Simulation summary

rMS-RPBEl predicts that the (110) surface of TaPd2Cu in P4/mmm (8.0 Å film) (remark: doubtful: it includes the strain energy of another functional's geometry) has a surface formation energy of 2.00 J m⁻². DFT (r2SCAN) gives intermetallic TaRh₂Al (1 0 0) in I4/mmm (8.1 Å slab) a surface formation energy of 2.49 J m⁻². r²SCAN+rVV10 predicts that the (1 0 0) facet of MnAg₃Se₄ (manganese silver selenide) in I4̄2m (5.8 Å slab) (remark: doubtful: it includes the strain energy of another functional's geometry) has a surface formation energy of 0.49 J m⁻². HISS gives intermetallic Mg₃Y₃CuZn₂ (101̄0) in P6̄2m (19.2 Å slab) (remark: doubtful: it includes the strain energy of another functional's geometry) a surface formation energy of 1.34 J m⁻².